According to r2SCAN, an O atom (bonded to 1 In, 1 Ga and 2 Zn; 2.92 Å from the defect) at interstitial H (charge +1; as a hydroxyl; nearest metals Ga at 2.3 Å, Zn at 2.5 Å, Zn at 2.5 Å, In at 2.6 Å and Zn at 2.7 Å) in InGaZnO4 in the amorphous state (remark: not checked against measurements; a learned potential made the glass; without the cell's charged background, about 0.2 eV higher per unit of positive charge; with the core hole its sign may differ) has an O 1s XPS binding energy shift (initial-state approximation) referenced to the mean of all O sites in the defect-free film of -0.05 eV and an initial-state O 1s core-level binding energy shift relative to the same atom in the defect-free structure of 0.17 eV.
At the r2SCAN level, an O atom (bonded to 2 In and 2 Zn; 3.39 Å from the defect) at an O vacancy (charge +2; the missing O was bonded to 4 Zn; nearest metals Zn at 2.4 Å, Zn at 2.5 Å, Zn at 2.6 Å, Zn at 2.6 Å and Zn at 3.3 Å) in a-InZnO (In:Zn = 1:3) (remark: not checked against measurements; a learned potential made the glass; includes a lasting rearrangement of the glass; without the cell's charged background, about 0.2 eV higher per unit of positive charge; with the core hole its sign may differ) shows an O 1s XPS binding energy shift (initial-state approximation) referenced to the mean of all O sites in the defect-free film of 0.20 eV and an initial-state O 1s core-level binding energy shift relative to the same atom in the defect-free structure of 0.21 eV.